Computed values

RPBE on r²SCAN geometries gives dissolved Rh in NbSi₂ (P6₂22, no. 180) (chemical-potential range limited by precipitation of the pure elements or by vacancies forming spontaneously, without other compounds as competing phases) (remark: the same calculation in r2SCAN missed its lab check) an equilibrium activation energy Q for diffusion via Si vacancies in the Nb-rich limit, measured from its lowest-energy site of 1.96 eV and an equilibrium activation energy Q for diffusion via Si vacancies in the Si-rich limit, measured from its lowest-energy site of 4.44 eV.